DFT results

Sn4Cu4Pd3Ni5 (Pmmm) was studied in r²SCAN+rVV10, where its density of states N(E) averaged over approximately EF ± 0.4 eV equals 0.510 states/eV per atom and its ΔH_mix relative to Pd2CuSn (Pmmm) and Ni2CuSn (Pmmm) equals 27.62 meV atom⁻¹.
AlCo2Si (P2_1) was studied in N12, where its density of states N(E) averaged over approximately EF ± 0.4 eV equals 0.667 states/eV per atom, its spin polarisation of the electronic states near the Fermi level equals -19.54 % and its highest spin moment of any atom equals 0.424 μB.
A vanadium substitutional on Ir in CsCl-type AlIr (sublattice concentration 1/16) was studied in MS-B86bl, where its density of states N(E) averaged over approximately EF ± 0.4 eV equals 0.221 states/eV per atom, its spin polarisation of the electronic states near the Fermi level equals -7.83 %, its cell spin magnetic moment equals 2.99 μB and its highest spin moment of any atom equals 2.219 μB.
Within DFT-PBEsol, a Ti substitutional on vanadium in ZnIr9V2 (P4/mmm) (sublattice concentration 1/8) is found to have a density of states N(E) averaged over approximately EF ± 0.4 eV of 0.787 states/eV per atom.